Simulation summary

Ca$_3$MoO$_6$ (No. 146) | r2SCAN, at 0 K, by one route | spontaneous polarisation: 53.1 μC/cm²
(2$\bar{1}$$\bar{1}$3)-oriented TiVMoN$_3$ surface (No. 146) | r2SCAN | surface energy: 3.04 J/m2
FeCo$_4$ (No. 87) | r2SCAN | bulk modulus: 202 GPa
Sc2AsP (R-3m) | LDA | volume: 18.4 Å³/atom
Cr$_2$Mn$_2$SiB$_4$ (No. 71) | r2SCAN | bulk modulus: 262 GPa
Al$_3$RhO$_6$ (No. 7) | r2SCAN | net moment: 0.00 μB/atom
Ba$_2$InSb$_2$F (No. 132) | HSE06 | theoretical band gap: 1.50 eV
CsLiAl4Sb2Te4 (I-4m2), temperature: 300, doping: 20 | a constant relaxation time in r2SCAN with spin-orbit coupling | Seebeck coefficient with 10²⁰ electrons per cm³ at 300 K from the bands alone: -59 μV/K | Seebeck coefficient with 10²⁰ holes per cm³ at 300 K from the bands alone: 194 μV/K
Na2MgNb4O8 (P2/m) | r2SCAN | bulk modulus: 169 GPa
beryllium oxide (No. 225) | HSE06 (remark: or more) | least vertical distance from the electrons' band to the next, near its edge, in HSE06: 3 eV
Na2Ra3HgAs2S2 (P-3m1) | HSE06 | theoretical band gap: 1.63 eV
(201)-oriented VAsO$_4$ surface (No. 63) | r2SCAN | surface energy: 0.39 J/m2
(01$\bar{1}$2)-oriented Mg$_4$MnGe$_3$O$_{12}$ surface (No. 148) | r2SCAN+U | surface energy: 1.38 J/m2
HfGe$_2$O$_6$ (No. 162) | PBEsol | electronic permittivity: 4.53 | lowest optical vibration at Γ: 172 cm⁻¹ | highest vibration at Γ, with the longitudinal shift: 752 cm⁻¹
RuPt4 (R-3m), interstitial C | r2SCAN | binding energy of one added C atom: -1.31 eV | volume that one added C atom takes up: 7.7 Å³
Ca2PdO3 (Immm), (110) surface | r2SCAN | surface energy: 1.05 J/m2